crystal & case & functional & remark & result \\
\hline
bare Co(0001) & reaction Hf(MeCp)2Me2 → Hf(MeCp)2Me* + Me* (Hf(MeCp)2Me2 = dimethylbis(methylcyclopentadienyl)hafnium), 1.47 nm² cell & rev-vdW-DF2//r²SCAN+rVV10 & not checked against measurements & ΔE_rxn (separated reactants → adsorbed products, surface annealed) -1.83 eV \\
pristine TiN(100) & bis(1-dimethylamino-2-propoxo)copper adsorbed, in-plane cell area 1.78 nm² & optB88-vdW//r²SCAN+rVV10 & not checked against measurements; the adsorbed molecule has a nearly broken bond & adsorption energy for molecular (undissociated) adsorption, negative if favourable -4.36 eV \\
clean Ru(0001) surface & dicarbonyl(cyclopentadienyl)cobalt adsorbed on a full inhibitor layer of acetic acid (bound by AcOH → C2H3O2* + ½ H2; 7.6 per nm²), in-plane cell area 1.57 nm² & transition-state theory on r²SCAN+rVV10 & not checked against measurements; with estimated vibrations & 150 °C rate constant for desorption as the intact molecule, as log10(k/s⁻¹) 12.8 \\
bare W(110) & H2O adsorbed on a full inhibitor layer of CF3COOH (bound by CF3COOH → C2OF3* + O* + ½ H2; 3.4 per nm²), 1.48 nm² cell & RPBE//r²SCAN+rVV10 & r2SCAN+rVV10 missed its lab check on layers' densities and losses & adsorption energy for molecular (undissociated) adsorption, negative if favourable -0.18 eV \\
clean Cu(111) surface & (1-ethyl-1,4-cyclohexadiene)(ethylbenzene)ruthenium adsorbed on a full inhibitor layer of 3-hexyne (bound by hexyne → C6H9* + ½ H2; 2.7 per nm²), less one molecule per cell,, in-plane cell area 1.48 nm² & r²SCAN+rVV10 & - & shortest distance from the molecule's H to the surface's Cu 2.58 Å; height of the precursor Ru atom above the topmost heavy atom of the undisturbed layer 1.8 Å; adsorbate net charge from Bader analysis -0.02 e \\
amorphous Si3N4 slab terminated by F (4.3 per nm²) and NH (4.3 per nm²) & bis(ethylbenzene)molybdenum adsorbed, in-plane cell area 1.16 nm² & HSE06-D3(BJ)//r²SCAN+rVV10 & not checked against measurements; a structure isn't fully relaxed; crowded by its periodic images; one patch of a glass that a learned potential made; the slab has a lower form & adsorption energy for molecular (undissociated) adsorption, negative if favourable -1.10 eV \\
m-ZrO2(-111), hydroxylated with 4.5 μ2-OH per nm², bearing the product of O-H* + MoO2Br2 → O-MoO2Br* + HBr & reaction MoO2Br* + H2 → MoHOBr(OH)*, in-plane cell area 1.33 nm² & r²SCAN+rVV10 & - & H–O bond length of the newly formed bond in the product 0.96 Å; Mo–H bond length of the newly formed bond in the product 1.68 Å \\
Si(110) slab with one H adsorbed on each Si atom of the top layer & HfCl4 adsorbed, in-plane cell area 1.25 nm² & rev-vdW-DF2//r²SCAN+rVV10 & not checked against measurements & adsorption energy for molecular (undissociated) adsorption, negative if favourable -0.36 eV \\
amorphous Si2N2O surface terminated with 1.7 NH2, 3.4 OH and 3.4 NH groups per nm² & reaction O-H* + Ru(PhEt)(Et-chd) → O-Ru(PhEt)(Et-chd·H)* (Ru(PhEt)(Et-chd) = (1-ethyl-1,4-cyclohexadiene)(ethylbenzene)ruthenium), surface cell area 1.18 nm², p = 10 Pa & transition-state theory on optB88-vdW//r²SCAN+rVV10 & r2SCAN+rVV10 missed its lab check on sticking probabilities; a lower path may exist; its edge-sharing tetrahedra may be unusually reactive; one patch of a glass that a learned potential made; the product can fall back, so it assumes a further step that takes 1 s; the slab has a lower form & log10(net TOF / s⁻¹) at 150 °C, without competing reactions -9.8; log10(net TOF / s⁻¹) at 250 °C, without competing reactions -11.0; log10(net TOF / s⁻¹) at 350 °C, without competing reactions -11.9; log10(net TOF / s⁻¹) at 450 °C, without competing reactions -12.4 \\
a-HfO2 with an OH site density of 6.7 sites/nm² & diethylzinc adsorbed on a full inhibitor layer of (dimethylamino)trimethylsilane (bound by SiMe3(NMe2) + H* → SiC3H9* + C2H7N; 2.5 per nm²), in-plane cell area 1.19 nm² & r²SCAN+rVV10 & not checked against measurements; one patch of a glass that a learned potential made & adsorption energy for molecular (undissociated) adsorption, negative if favourable -0.65 eV \\
a-InGaZnO4 with an OH site density of 6.9 sites/nm² & reaction O-H* + MoOCl4 → O-MoOCl3* + HCl, surface cell area 1.16 nm², p = 10 Pa & transition-state theory on optB88-vdW//r²SCAN+rVV10 & r2SCAN+rVV10 missed its lab check on sticking probabilities; a higher saddle may lie on the way; an unconfirmed saddle; from a constrained structure, not a true saddle; one patch of a glass that a learned potential made; the slab has a lower form; with estimated vibrations & lg of the reactive collision probability at the surface at 250 °C 0.0 \\
a-Ta2O5 with an OH site density of 4.7 sites/nm² & reaction Mo(MeCp)(CO)2(NO) → Mo(MeCp)(CO)(NO)* + CO (Mo(MeCp)(CO)2(NO) = dicarbonyl(methylcyclopentadienyl)(nitrosyl)molybdenum), surface cell area 1.27 nm², p = 10 Pa & transition-state theory on optB88-vdW//r²SCAN+rVV10 & r2SCAN+rVV10 missed its lab check on sticking probabilities; one patch of a glass that a learned potential made; other bonds change too; the slab has a lower form; with estimated vibrations & log10(net TOF / s⁻¹) at 150 °C, without competing reactions -4.7; log10(net TOF / s⁻¹) at 250 °C, without competing reactions -3.4; log10(net TOF / s⁻¹) at 350 °C, without competing reactions -3.3; log10(net TOF / s⁻¹) at 450 °C, without competing reactions -3.2 \\
amorphous Al2O3 with 7.2 OH per nm², carrying the product of O-H* + MoCp2H2 → O-MoH2(C5H5)* + CpH & reaction MoH2(C5H5)* + H2 → MoH3* + CpH, in-plane cell area 1.11 nm² & ωB97M-V//r²SCAN+rVV10 & not checked against measurements; one patch of a glass that a learned potential made; the slab has a lower form & energy change of reaction from isolated reactants to adsorbed products 0.72 eV; energy of the separated products relative to the separated reactants 3.11 eV; reaction energy between isolated reactants and isolated products, surface annealed 2.67 eV; E_des of the gaseous product 2.39 eV \\
a-SiO2 with an OH site density of 4.1 sites/nm² & reaction O-H* + SiH2I2 → O-SiHI2* + H2 at a full inhibitor layer of (dimethylamino)trimethylsilane (bound by SiMe3(NMe2) + H* → SiC3H9* + C2H7N; 2.8 per nm²), less one molecule per cell,, surface cell area 1.45 nm², p = 10 Pa & transition-state theory on optB88-vdW//r²SCAN+rVV10 & not checked against measurements; a higher saddle may lie on the way; an unconfirmed saddle; one patch of a glass that a learned potential made; the slab has a lower form; with estimated vibrations & log10 of the rate constant from the adsorbed state in s⁻¹ at 400 °C -1.5 \\
amorphous MoO3 with 4.1 OH/nm² (model of the native oxide on Mo) & reaction [C5H5N]* + Ru(tmm)(CO)3 → [C5H5N]Ru(tmm)(CO)2* + CO (Ru(tmm)(CO)3 = tricarbonyl(trimethylenemethane)ruthenium) at a full inhibitor layer of pyridine (bound by pyridine → C5H4N* + H*; 2.0 per nm²), less one molecule per cell,, in-plane cell area 1.46 nm² & rev-vdW-DF2//r²SCAN+rVV10 & not checked against measurements; a structure isn't fully relaxed; from a constrained structure, not a true saddle; one patch of a glass that a learned potential made & ETS relative to the separated reactants 1.83 eV; transition-state energy relative to the adsorbed state 2.49 eV \\
4H-SiC(0001), with one H on each top Si atom & reaction Si-H* + Ru(dmbd)(CO)3 → Si-Ru(CO)3(dmbd·H)* (Ru(dmbd)(CO)3 = tricarbonyl(2,3-dimethylbutadiene)ruthenium), 0.98 nm² cell & ωB97M-V//r²SCAN+rVV10 & r2SCAN+rVV10 missed its lab check on barriers; on the hexagonally stacked one of this polytype's two terraces & transition-state energy relative to the adsorbed state 2.31 eV; ETS relative to the separated reactants 1.76 eV \\